DFT results

* oxygen vacancy with incorporated fluorine near the interface between amorphous Al2O3 and the amorphous SiO2 beneath it, within non-crystalline Al2O3, 2.6 Å from interface no. 1: r²SCAN (remark: one site in one model; includes a wider rearrangement of the stack; not checked against measurements) F dissociation energy to interstitial F 5.1 Å into a-Al2O3, EF at the CBM of a-Al2O3 -0.17 eV